| Crystal | System | Method | Remark | Result |
|---|---|---|---|---|
| amorphous Si3N4 with 4.3×10¹⁴ cm⁻² NH2 and 4.3×10¹⁴ cm⁻² NH | reaction C5H9O2* + H* → tBuCOOH at a full inhibitor layer of pivalic acid (bound by tBuCOOH + NH2* → C5H9O2* + NH3; 3.4 per nm²), 1.16 nm² cell | transition-state theory on r2SCAN+rVV10 | this method missed its lab check on layers' densities and losses; a higher saddle may lie on the way; its edge-sharing tetrahedra may be unusually reactive; one patch of a glass that a learned potential made; the loss may only thin the layer; the slab has a lower form | log10 of the net rate per site in s⁻¹ at 150 °C, for this reaction in the absence of competing ones -26.4; log10 of the net rate per site in s⁻¹ at 250 °C, for this reaction in the absence of competing ones -17.7; log10 of the net rate per site in s⁻¹ at 350 °C, for this reaction in the absence of competing ones -12.0; log10 of the net rate per site in s⁻¹ at 450 °C, for this reaction in the absence of competing ones -8.3 |
| Si(100)-(2×1), with one NH2 and one H on each dimer, and every NH2 on the same side of the row | reaction BuSH → SBu* + H* (by S-H scission, opening one of the surface's Si-Si bonds; BuSH = butanethiol), 1.18 nm² cell, gas at 10 Pa | transition-state theory on ωB97M-V//r2SCAN+rVV10 | r2SCAN+rVV10 missed its lab check on sticking probabilities; with estimated vibrations | log10 of the net rate per site in s⁻¹ at 150 °C, for this reaction in the absence of competing ones -18.1; log10 of the net rate per site in s⁻¹ at 250 °C, for this reaction in the absence of competing ones -15.1; log10 of the net rate per site in s⁻¹ at 350 °C, for this reaction in the absence of competing ones -13.0; log10 of the net rate per site in s⁻¹ at 450 °C, for this reaction in the absence of competing ones -11.5 |
| TiN (100), bare | reaction Ru(dmbd)(CO)3 → Ru(dmbd)(CO)2* + CO* (Ru(dmbd)(CO)3 = tricarbonyl(2,3-dimethylbutadiene)ruthenium) at a full inhibitor layer of acetylacetone (enol) (bound by Hacac → C5H7O2* + ½ H2; 3.4 per nm²), 1.78 nm² cell, gas at 10 Pa | transition-state theory on r2SCAN+rVV10 | not checked against measurements; from a constrained structure, not a true saddle; its electronic state is in doubt; the final products' energy is unknown; with estimated vibrations | log10 of the net rate per site in s⁻¹ at 150 °C, for this reaction in the absence of competing ones -40.9; log10 of the net rate per site in s⁻¹ at 250 °C, for this reaction in the absence of competing ones -33.6; log10 of the net rate per site in s⁻¹ at 350 °C, for this reaction in the absence of competing ones -28.7 |
| amorphous SiO2 with 4.1 OH per nm² | reaction [C4H9O3P]H* + Hf(NMe2)4 → [C4H9O3P]Hf(NMe2)3* + HNMe2 (Hf(NMe2)4 = tetrakis(dimethylamido)hafnium) at a full inhibitor layer of butylphosphonic acid (bound by BuPO3H2 + OH* → PC4H10O3* + H2O; 3.4 per nm²), less one molecule per cell,, 1.45 nm² cell, gas at 10 Pa | transition-state theory on ωB97M-V//r2SCAN+rVV10 | not checked against measurements; a chelated product may be lower; an upper limit; one patch of a glass that a learned potential made; the slab has a lower form; with estimated vibrations | log10 of the net rate per site in s⁻¹ at 150 °C, for this reaction in the absence of competing ones 4.1; log10 of the net rate per site in s⁻¹ at 250 °C, for this reaction in the absence of competing ones 4.1; log10 of the net rate per site in s⁻¹ at 350 °C, for this reaction in the absence of competing ones 4.0 |